Computed values

amorphous InZnO_x (In/Zn = 5/1), In atom (bonded to 6 O; 3.60 Å from the defect) at interstitial H (charge -1; as H on metal; nearest metals In at 1.8 Å, In at 1.9 Å, In at 2.1 Å, Zn at 3.1 Å and In at 3.4 Å)
functional: LAK on r²SCAN geometries
remark: such values missed their lab check, which had only other elements; a learned potential made the glass; the structure isn't a minimum in HSE06; usually not the lowest form at this charge
quadrupole coupling C_Q of ¹¹⁵In: 86 MHz

amorphous InZnO_x (In/Zn = 2/1), In atom (bonded to 5 O; 3.64 Å from the defect) at interstitial H (charge +1; as a hydroxyl; nearest metals Zn at 2.4 Å, In at 2.6 Å, Zn at 2.8 Å, In at 2.9 Å and In at 2.9 Å)
functional: LAK on r²SCAN geometries
remark: such values missed their lab check, which had only other elements; a learned potential made the glass
quadrupole coupling C_Q of ¹¹⁵In: 340 MHz